Simulation summary

At the PET-OMAD-S (machine-learned potential) level, Bi12HfO20 (space group I23) (+1.2% biaxial strain in the (001) plane) shows a strain-induced change in total energy of 1.894 meV per atom and an average in-plane normal stress (+ tensile, − compressive) of 1.540 GPa.

At the PBEsol level, dihafnium sulfide (space group P63/mmc) (-2.4% strain along [1-100], no Poisson relaxation) shows a strain-induced change in total energy of 8.265 meV per atom and a longitudinal stress in uniaxial tension (+) or compression (−) of -5.395 GPa.

At the PBEsol level, ScGaNb2O8 (space group P-1) (under biaxial strain of +1.5% in the (010) plane) shows a strain-induced change in total energy of 4.733 meV per atom and an average in-plane normal stress (+ tensile, − compressive) of 4.843 GPa.

At the MACE-MPA-0 (machine-learned potential) level, metallic silver (under biaxial strain of +1.5% in the (111) plane) shows a strain-induced change in total energy of 3.399 meV per atom and an average in-plane normal stress (+ tensile, − compressive) of 1.917 GPa.

At the Stillinger-Weber (force field) level, ZnSe (space group R3m) (+1% biaxial strain in the (0001) plane) shows a strain-induced change in total energy of 1.598 meV per atom and an average in-plane normal stress (+ tensile, − compressive) of 1.159 GPa.

At the MACE-MPA-0 (machine-learned potential) level, VCo3 (space group P63/mmc) (-1% biaxial strain in the (10-10) plane) shows a strain-induced change in total energy of 3.001 meV per atom and an average in-plane normal stress (+ tensile, − compressive) of -4.485 GPa.

At the PBEsol level, KGaGeO4 (space group I-4) (-1% [110] uniaxial strain) shows a strain-induced change in total energy of 0.359 meV per atom and a longitudinal stress in uniaxial tension (+) or compression (−) of -0.625 GPa.

At the PET-MAD-S 1.6 (machine-learned potential) level, Hf5Au3 (space group P4/mmm) (shear strain of +1.5% between the [110] and [001] directions) shows a strain-induced change in total energy of 1.027 meV per atom and a τ of 1.054 GPa.

According to MACE-MPA-0 (machine-learned potential), TiNb5NiPt (space group Pmm2) (under biaxial strain of -1.5% in the (100) plane) has a strain-induced change in total energy of 9.129 meV per atom and an average in-plane normal stress (+ tensile, − compressive) of -5.981 GPa.

According to CHGNet 0.3.0 (machine-learned potential), Sr3MoO6 (space group P21/c) (-1% biaxial strain in the (100) plane) has a strain-induced change in total energy of 0.994 meV per atom and an average in-plane normal stress (+ tensile, − compressive) of -1.055 GPa.

According to optPBE-vdW, magnesium metagermanate ilmenite (-1.5% strain along [1-100], no Poisson relaxation) has a strain-induced change in total energy of 2.681 meV per atom and a longitudinal stress in uniaxial tension (+) or compression (−) of -5.284 GPa.

According to SevenNet-l3i5 (machine-learned potential), Nb3GeO6 (space group P6322) (+1.6% biaxial strain in the (0001) plane, other dimensions held) has a strain-induced change in total energy of 7.339 meV per atom and an average in-plane normal stress (+ tensile, − compressive) of 5.291 GPa.